At the r²SCAN+rVV10 with HSE06 band edges level, cubic LuMg (100)/orthorhombic InGaN$_{2}$ (010) [wurtzite (10-10)] (remark: this method failed a lab check: a barrier's change between two metals on one substrate) shows an E$_{c}$ − E$_{F}$ at the interface of -0.401 eV and an E$_{F}$ − E$_{v}$ at the interface of 2.00 eV. At the r²SCAN+rVV10 with HSE06 band edges level, cubic LaSe (100)/tetragonal Ba$_{2}$PbO$_{4}$ (001) (remark: this method failed a lab check: a barrier's change between two metals on one substrate) shows an E$_{c}$ − E$_{F}$ at the interface of -0.305 eV and an E$_{F}$ − E$_{v}$ at the interface of 2.71 eV. According to r²SCAN+rVV10 with HSE06 band edges, Pm-3n Nb3Ge(110) on Pm-3m CsCl(110) (remark: this method failed a lab check: a barrier's change between two metals on one substrate) has an E$_{c}$ − E$_{F}$ at the interface of 1.52 eV and an E$_{F}$ − E$_{v}$ at the interface of 5.07 eV. According to r²SCAN+rVV10 with HSE06 band edges, monolayer ZrNCl on Co(10-10) (remark: this method failed a lab check: a barrier's change between two contacts, against spectra) has an E$_{c}$ − E$_{F}$ at the interface of 0.137 eV and an E$_{F}$ − E$_{v}$ at the interface of 2.74 eV. At the r²SCAN+rVV10 with HSE06 band edges level, Pt (111) on top of fluorite-structured BaF$_{2}$ (111) shows an E$_{c}$ − E$_{F}$ at the interface of 4.54 eV. At the r²SCAN+rVV10 with HSE06 band edges level, fcc Au (111)/rhombohedral Sr$_{3}$P$_{2}$O$_{8}$ (0001) (remark: this method failed a lab check: a barrier's change between two metals on one substrate) shows an E$_{c}$ − E$_{F}$ at the interface of 5.78 eV and an E$_{F}$ − E$_{v}$ at the interface of 1.75 eV. According to r²SCAN+rVV10 with HSE06 band edges, fluorite-type NiSi$_{2}$ (110)/γ-Sr$_{2}$GeSe$_{4}$ (010), coincidence cell 2 (remark: this method failed a lab check: a barrier's change between two metals on one substrate) has an E$_{c}$ − E$_{F}$ at the interface of 1.29 eV and an E$_{F}$ − E$_{v}$ at the interface of 1.34 eV. According to r²SCAN+rVV10 with HSE06 band edges, ML GaSe supported on PtTe$_{2}$ (remark: this method failed a lab check: a barrier's change between two contacts, against spectra) has an E$_{c}$ − E$_{F}$ at the interface of 0.998 eV and an E$_{F}$ − E$_{v}$ at the interface of 1.99 eV. According to r²SCAN+rVV10 with HSE06 band edges, ML GeS supported on Nb (110) (remark: the sheet didn't stay whole; this method failed a lab check: a barrier's change between two contacts, against spectra) has an E$_{c}$ − E$_{F}$ at the interface of 1.09 eV and an E$_{F}$ − E$_{v}$ at the interface of 1.31 eV. At the r²SCAN+rVV10 with HSE06 band edges level, bcc Ta (110)/rhombohedral Al$_{2}$O$_{3}$ (01-12), coincidence cell 2 (remark: this method failed a lab check: a barrier's change between two metals on one substrate) shows an E$_{c}$ − E$_{F}$ at the interface of 3.42 eV and an E$_{F}$ − E$_{v}$ at the interface of 4.78 eV. According to r²SCAN+rVV10 with HSE06 band edges, cubic YMg (100)/cubic SrO (100), coincidence cell 2 (remark: this method failed a lab check: a barrier's change between two metals on one substrate) has an E$_{c}$ − E$_{F}$ at the interface of 0.359 eV and an E$_{F}$ − E$_{v}$ at the interface of 4.42 eV. According to r²SCAN+rVV10 with HSE06 band edges, cubic PrB$_{6}$ (111)/tetragonal YPO$_{4}$ (110) (remark: this method failed a lab check: a barrier's change between two metals on one substrate; 4f levels left out) has an E$_{c}$ − E$_{F}$ at the interface of 2.61 eV and an E$_{F}$ − E$_{v}$ at the interface of 5.26 eV. According to r²SCAN+rVV10 with HSE06 band edges, fcc Au (111)/orthorhombic YF$_{3}$ (010) (remark: this method failed a lab check: a barrier's change between two metals on one substrate) has an E$_{c}$ − E$_{F}$ at the interface of 4.34 eV and an E$_{F}$ − E$_{v}$ at the interface of 5.98 eV. According to r²SCAN+rVV10 with HSE06 band edges, orthorhombic NiGe (101)/tetragonal Ca$_{3}$BN$_{3}$ (110) (remark: this method failed a lab check: a barrier's change between two metals on one substrate) has an E$_{c}$ − E$_{F}$ at the interface of 0.466 eV and an E$_{F}$ − E$_{v}$ at the interface of 0.825 eV. According to r²SCAN+rVV10 with HSE06 band edges, cubic TiN (100)/hexagonal BaAgSb (10-10) (remark: this method failed a lab check: a barrier's change between two metals on one substrate) has an E$_{c}$ − E$_{F}$ at the interface of 0.158 eV and an E$_{F}$ − E$_{v}$ at the interface of 0.197 eV. According to r²SCAN+rVV10 with HSE06 band edges, Hf (0001) on top of HfO$_{2}$ (001) (tetragonal zirconia type) has an E$_{c}$ − E$_{F}$ at the interface of 1.53 eV. In experiments on Hf on HfO2, the Schottky barrier for electrons is 2.15 eV (passive film grown on the metal, in electrolyte, internal photoemission). According to r²SCAN+rVV10 with HSE06 band edges, Zr (0001) on top of fluorite-structured CaF$_{2}$ (111) has an E$_{c}$ − E$_{F}$ at the interface of 2.63 eV. According to r²SCAN+rVV10 with HSE06 band edges, pyrite-type PdAs$_{2}$ (100)/monoclinic AlWO$_{4}$ (20-1) (remark: this method failed a lab check: a barrier's change between two metals on one substrate) has an E$_{c}$ − E$_{F}$ at the interface of 0.345 eV and an E$_{F}$ − E$_{v}$ at the interface of 1.99 eV. At the r²SCAN+rVV10 with HSE06 band edges level, orthorhombic PdSi (011)/orthorhombic InVO$_{4}$ (011) (remark: this method failed a lab check: a barrier's change between two metals on one substrate) shows an E$_{c}$ − E$_{F}$ at the interface of 1.56 eV and an E$_{F}$ − E$_{v}$ at the interface of 3.09 eV. According to r²SCAN+rVV10 with HSE06 band edges, Fm-3m TiN(100) on P63/mmc Na3P(0001) (remark: this method failed a lab check: a barrier's change between two metals on one substrate) has an E$_{c}$ − E$_{F}$ at the interface of 0.180 eV and an E$_{F}$ − E$_{v}$ at the interface of 0.978 eV. At the r²SCAN+rVV10 with HSE06 band edges level, bcc Nb (110)/hexagonal SrAgP (10-10) (remark: this method failed a lab check: a barrier's change between two metals on one substrate) shows an E$_{c}$ − E$_{F}$ at the interface of 0.902 eV and an E$_{F}$ − E$_{v}$ at the interface of 0.0407 eV. According to r²SCAN+rVV10 with HSE06 band edges, tetragonal TaO$_{2}$ (100)/monoclinic Ba$_{2}$ZnO$_{3}$ (001), coincidence cell 2 (remark: this method failed a lab check: a barrier's change between two metals on one substrate) has an E$_{c}$ − E$_{F}$ at the interface of 1.06 eV and an E$_{F}$ − E$_{v}$ at the interface of 3.41 eV. According to r²SCAN+rVV10 with HSE06 band edges, orthorhombic YGe (001)/trigonal Ge$_{2}$As$_{2}$Te$_{5}$ (0001) (remark: this method failed a lab check: a barrier's change between two metals on one substrate) has an E$_{c}$ − E$_{F}$ at the interface of 0.0783 eV and an E$_{F}$ − E$_{v}$ at the interface of 0.373 eV. According to r²SCAN+rVV10 with HSE06 band edges, Im-3m Nb(111) on P-3m1 La2O2S(0001) (remark: this method failed a lab check: a barrier's change between two metals on one substrate) has an E$_{c}$ − E$_{F}$ at the interface of 0.884 eV and an E$_{F}$ − E$_{v}$ at the interface of 3.20 eV. According to r²SCAN+rVV10 with HSE06 band edges, V (110) on top of HfO$_{2}$ (111) (baddeleyite type) has an E$_{c}$ − E$_{F}$ at the interface of 1.33 eV. According to r²SCAN+rVV10 with HSE06 band edges, Ni (001) on top of X1 oxyorthosilicate-structured La$_{2}$SiO$_{5}$ (−101) has an E$_{c}$ − E$_{F}$ at the interface of 2.82 eV. According to r²SCAN+rVV10 with HSE06 band edges, cubic ScSe (100)/rhombohedral CsICl$_{2}$ (11-20) (remark: this method failed a lab check: a barrier's change between two metals on one substrate) has an E$_{c}$ − E$_{F}$ at the interface of 0.819 eV and an E$_{F}$ − E$_{v}$ at the interface of 2.39 eV. At the r²SCAN+rVV10 with HSE06 band edges level, fcc Au (110)/cubic ZrO$_{2}$ (110) (remark: this method failed a lab check: a barrier's change between two metals on one substrate) shows an E$_{c}$ − E$_{F}$ at the interface of 2.12 eV and an E$_{F}$ − E$_{v}$ at the interface of 2.87 eV. In experiments on Au on ZrO2, the Schottky barrier for electrons is 3.5 eV (ALD film on (100) Si, internal photoemission). According to r²SCAN+rVV10 with HSE06 band edges, ML WSSe (S side down) supported on Ag (110) (remark: this method failed a lab check: a barrier's change between two contacts, against spectra) has an E$_{c}$ − E$_{F}$ at the interface of 0.296 eV and an E$_{F}$ − E$_{v}$ at the interface of 1.63 eV. According to r²SCAN+rVV10 with HSE06 band edges, cementite-type Cr$_{3}$C (010)/tetragonal Ag$_{4}$SiO$_{4}$ (110) (remark: this method failed a lab check: a barrier's change between two metals on one substrate) has an E$_{c}$ − E$_{F}$ at the interface of 0.147 eV and an E$_{F}$ − E$_{v}$ at the interface of 1.65 eV. According to r²SCAN+rVV10 with HSE06 band edges, fcc Rh (111)/cubic AlAs (111)A (remark: this method failed a lab check: a barrier's change between two metals on one substrate) has an E$_{c}$ − E$_{F}$ at the interface of 1.12 eV and an E$_{F}$ − E$_{v}$ at the interface of 0.861 eV. According to r²SCAN with HSE06 band edges, Pt2Ge on InGaAs2(110) (remark: this method failed a lab check: a barrier's change between two contacts on one III–V crystal; this method failed a lab check: a barrier's change between two nitrides or other such compounds on Si or Ge) has an E$_{c}$ − E$_{F}$ at the interface of -0.0808 eV and an E$_{F}$ − E$_{v}$ at the interface of 0.600 eV.